Calculations on a nanosheet of InGaSSe (Cm, #8) (1 ML) with PBE+D3(BJ) (remark: doubtful) yield an ionization potential of 5.99 eV. With DFT-LDA, we obtain for InGaSc₆N₈ (Fmm2, #42) (remark: doubtful: it includes the strain energy of another functional's geometry) a formation energy of -1.71 eV/atom. Calculations on the (010) surface of HfTiO4 (P21212) (10.1 Å film) with GGA-PBEsol yield an electron affinity of 3.92 eV. With PBE+D3(BJ), we obtain for the (110) surface of Li2SiO3 (Cmc21) (13.7 Å film) an ionization potential of 6.77 eV.